{"formula": "ordered Hf0.25Ti0.75O2", "sg": "C222", "xc": "HSE06", "calculated energy band gap [eV]": 3.81}
{"formula": "BeAl2SiAs4", "sg": "Pc", "xc": "DD-r²SCANH with spin-orbit coupling", "calculated energy band gap [eV]": 1.86}
{"formula": "BAsO3", "sg": "P-3", "xc": "r²SCAN+rVV10", "calculated energy band gap [eV]": 4.54}
{"formula": "BiAuTe3Cl", "sg": "P-3m1", "xc": "r²SCAN+D4", "calculated energy band gap [eV]": 0.00}
{"formula": "LuYO2(O2)", "sg": "P21/m", "xc": "HSE06", "calculated energy band gap [eV]": 5.85}
{"formula": "AgGa15O16F16", "sg": "P2", "xc": "HSE06", "calculated energy band gap [eV]": 3.15}
{"formula": "indium orthoarsenate", "sg": "Cmcm", "xc": "DD-r²SCANH with spin-orbit coupling", "calculated energy band gap [eV]": 5.11}
{"formula": "Cu3Te", "sg": "R-3m", "xc": "r2SCAN", "calculated energy band gap [eV]": 0.00}
{"formula": "HfTa2O7", "sg": "Pnna", "xc": "HSE06", "calculated energy band gap [eV]": 4.52}
{"formula": "Nb3MoTe6OF23", "sg": "P1", "xc": "DD-r²SCANH with spin-orbit coupling", "calculated energy band gap [eV]": 3.66}
{"formula": "Li3IrPd4Cd4In4", "sg": "Fm-3m", "xc": "HSE06", "calculated energy band gap [eV]": 0.00}
{"formula": "Al2H4BC2P2O8(PO4)", "sg": "P-1", "xc": "HSE06", "calculated energy band gap [eV]": 5.54}
{"formula": "Bi4Ge5RuO18", "sg": "P1", "xc": "r²SCANh", "calculated energy band gap [eV]": 2.36}
{"formula": "Ba3ZnO4", "sg": "P4/mmm", "xc": "HSE06", "calculated energy band gap [eV]": 3.30}
{"formula": "Ba2SnTe3", "sg": "P21/c", "xc": "HSE06", "calculated energy band gap [eV]": 1.98}
{"formula": "Cs2Ga(NH2)F4", "sg": "P21", "xc": "HSE06", "calculated energy band gap [eV]": 4.95}
{"formula": "Ca3LaCu3O6Cl2", "sg": "I4mm", "xc": "r²SCAN+rVV10", "calculated energy band gap [eV]": 0.00}
{"formula": "BaLaAlHfO6", "sg": "F-43m", "xc": "G0W0 with spin-orbit coupling", "calculated energy band gap [eV]": 5.46}
{"formula": "Ca4LaAsSe4", "sg": "I4/m", "xc": "HSE06", "calculated energy band gap [eV]": 1.47}
{"formula": "RbRu2O6", "sg": "P63/mcm", "xc": "r2SCAN", "calculated energy band gap [eV]": 0.00}
{"formula": "CuV2O5", "sg": "P-1", "xc": "r²SCAN+U", "calculated energy band gap [eV]": 0.87}
{"formula": "Th3Pt4", "sg": "R-3", "xc": "r2SCAN", "calculated energy band gap [eV]": 0.00}
{"formula": "Ca2As2O7", "sg": "Fd-3m", "xc": "HSE06", "calculated energy band gap [eV]": 0.00}
{"formula": "CaMg5O6", "sg": "C2/m", "xc": "HSE06", "calculated energy band gap [eV]": 6.17}
{"formula": "Cs3TaP8", "sg": "I4/mcm", "xc": "vdW-DF-cx", "calculated energy band gap [eV]": 1.25}
{"formula": "YRh3Sn2", "sg": "P6/mmm", "xc": "r2SCAN", "calculated energy band gap [eV]": 0.00}
{"formula": "La12BiMg3Al5Se27", "sg": "P3", "xc": "r2SCAN", "calculated energy band gap [eV]": 1.49}
{"formula": "Mg7Zn5O12", "sg": "P4/mmm", "xc": "DD-r²SCANH with spin-orbit coupling", "calculated energy band gap [eV]": 5.17}
{"formula": "MgZn2S3", "sg": "Cmc21", "xc": "HSE06", "calculated energy band gap [eV]": 3.78}
{"formula": "BaAg2GeS4", "sg": "I-42m", "xc": "an optimally tuned hybrid with spin-orbit coupling", "calculated energy band gap [eV]": 2.06, "expt.": "band gap = 2.12 eV (tetragonal)"}
{"formula": "layered LiTiO2", "sg": "R-3m", "xc": "r2SCAN", "calculated energy band gap [eV]": 0.00}
{"formula": "gadolinium disilicate", "sg": "C2/m", "xc": "r2SCAN", "calculated energy band gap [eV]": 4.86}